Calculated properties

LiCuAl2Se4 (space group I-4)
functional: PBEsol
theoretical band gap: 1.69 eV

GaIn3Se3S (space group R3m), [1-100], [0001] shear strain component = +1.5%
functional: mTASK
theoretical smallest direct gap: 1.761 eV

Zr3SnSeTe7 (space group Pm)
functional: rVV10
volume: 31.9 Å³ per atom

CaBa2H6 (space group Fm-3m)
functional: vdW-DF3-opt2
bulk modulus: 27 GPa